Calculated properties

r2SCAN+rVV10 run on Pa2SI8 in C2/m finished: protactinium electric field gradient (Vzz) = 14.5 ×10²¹ V/m², protactinium electric field gradient (EFG) asymmetry parameter = 0.89, sulfur electric field gradient (Vzz) = -1.90 ×10²¹ V/m², sulfur electric field gradient (EFG) asymmetry parameter = 0.98, S NQCC (absolute value) = 3.18 MHz, highest nuclear quadrupole resonance frequency of sulfur = 1.83 MHz
r2SCAN+U+rVV10 run on Rb2CuVCl6 in P-3m1, No. 164 finished: rubidium electric field gradient (Vzz) = 1.24 ×10²¹ V/m², rubidium electric field gradient (EFG) asymmetry parameter = 0.00, Rb NQCC (absolute value) = 3.99 MHz, highest nuclear quadrupole resonance frequency of rubidium = 1.99 MHz, copper electric field gradient (Vzz) = 6.86 ×10²¹ V/m², copper electric field gradient (EFG) asymmetry parameter = 0.00